First-principles data

Sr$_{3}$TeSe$_{2}$ (space group Immm) / r2SCAN+rVV10 / mean net atomic charge of Sr from Bader analysis 1.50 e / mean net atomic charge of Te from Bader analysis -1.46 e / mean net atomic charge of Se from Bader analysis -1.52 e